Compound, Symmetry, System, Functional, Remark, Result, experimental value
CoPt4, -, "(10-11) film, about 7 Å thick ({733} on the underlying cubic axes)", DFT-LDA, -, theoretical band gap 0.0 eV, -
orthorhombic NbVW, Imma, "neutral W-site vacancy (v_W), 36-atom simulation cell", r2SCAN+SOC, -, density of states within about 0.4 eV of the Fermi energy 0.700 states/eV per atom, -
NaMnCl3, R-3, "Fe substituting for Mn, 1 in 6", DFT (PBEsol), -, total magnetic moment per cell 29 μ_B; maximum site-projected spin moment 4.424 μ_B, -
rhombohedral Ru₂Ir₂CuAl₃, R-3m, "(10-10) surface plane, film thickness 3.6 Å", DFT-LDA, -, WF 4.4 eV, -
zinc-blende ZnSe, F-43m, "Ni atom occupying a Zn lattice site (NiZn), x_Ni = 12.5%", DFT-LDA, "doubtful: the moment doesn't fit the electron count, so bands are partly filled on this k-mesh", theoretical width of the largest electronic gap close to E_F 0.296 eV; theoretical energy separation between the highest filled and lowest empty states 0.000 eV, ZnSe (F-43m): band gap = 2.7 eV (p-type)
monoclinic In₃GaS₄, Pm, "neutral In-site vacancy (VIn) (site 1 of 3), 32-atom simulation cell", TASK, -, total magnetic moment per cell 1 μ_B; maximum site-projected spin moment 0.412 μ_B, -
hexagonal FeCo₄, P-6m2, -, SevenNet-0 (machine-learned potential), -, Hill shear modulus 54.61 GPa; Hill-averaged Young's modulus 146.5 GPa; C11 222.7 GPa; C12 123.4 GPa; C13 90.17 GPa; C33 341.9 GPa, -
monoclinic AgAuS₂, P2₁/c, -, DFT (PBEsol), -, bulk modulus 43 GPa, -
tetragonal Mg₄IrCu, P4/mmm, "(110) surface plane, film thickness 9.1 Å", HSE03, -, theoretical band gap 0.0 eV, -
Sc2Au4ZnGa, R-3m, "(11-20) surface, 9.2 Å film", DFT (PBEsol), -, density of states within about 0.2 eV of the Fermi energy 0.611 states/eV per atom, -
orthorhombic Mo₃Ag, Cmmm, -, r2SCAN meta-GGA, -, lattice constant a 3.187 angstrom; lattice parameter b 4.387 angstrom; c-axis length 9.152 angstrom, -
orthorhombic CV₂, Pbcn, "(001) surface plane, film thickness 10.0 Å", TASK, -, density of states within about 0.2 eV of the Fermi energy 0.385 states/eV per atom, -